DFT results

Ge3SbO4F3 in R3
functional: rev-vdW-DF2
average volume per atom: 16 Å3/atom

MnP-type PdSi, at 3 GPa
functional: revTPSS
density of states within about 0.2 eV of the Fermi energy: 0.247 states/eV per atom

MgAl2O4 spinel in No. 227, -1.5% biaxial strain in the (110) plane, other dimensions held
functional: SCAN
mh* (harmonic average over directions): 2.083 m₀

trigonal tungsten ruthenium nickel silicide W2RuNi2Si4 in No. 156
functional: SevenNet-0 (machine-learned potential)
remark: doubtful: it relaxed to a cell whose proportions differ from the given one's by over 8%; without LO-TO splitting
ω_max(Γ): 362 cm-1

tetragonal cesium rubidium nickel hydride CsRbNiH4 in No. 119
functional: HSE06 hybrid DFT
average volume per atom: 22 Å3/atom

monoclinic C2H6Zn in No. 14, at 2 GPa
functional: r2SCAN+D4
remark: doubtful
mh* (harmonic average over directions): 1.795 m₀

TiNiAl6 in C2/m, C2/m order with 50% unlike pairs
functional: vdW-DF3-opt2
calculated Eg: 0.0 eV

triclinic gold lanthanum sulfide Au5LaS4 in No. 2
functional: PET-MAD-S 1.6 (machine-learned potential)
remark: without LO-TO splitting
ω_max(Γ): 355 cm-1

monoclinic La2CoSiGe in No. 8, -0.8% uniaxial strain along [100]
functional: r2SCAN meta-GGA
density of states within about 0.2 eV of the Fermi energy: 0.762 states/eV per atom

tetragonal silver cadmium tin telluride Ag2CdSnTe4 in No. 121
functional: PET-OMat-S (machine-learned potential)
remark: without LO-TO splitting
ω_max(Γ): 170 cm-1

monoclinic lithium niobium oxide LiNbO3 in No. 12
functional: DFT (PBEsol)
⟨dNN⟩ (Li site, 2-fold coordination): 1.940 angstrom

monoclinic Au2InSeS2 in No. 9, on the lattice of Cu2InSeS2
functional: DFT (PBEsol)
density of states within about 0.4 eV of the Fermi energy: 0.371 states/eV per atom